DFT results

At the PBEsol on HSE06 geometries level, the point defect Sc_La in hexagonal lanthanum(III) oxide (charge +1, spin 1/2, about Cs symmetry, nucleus: La with 7 O at 2.30 to 2.74 Å, 2.74 Å from the atom with the most spin) (remark: the isotropic part lacks core polarization) shows an isotropic hyperfine constant a_iso of ¹³⁹La of -21.4 MHz and an axial component T of the ¹³⁹La A-tensor (A∥ = a_iso + 2T) of 16.3 MHz.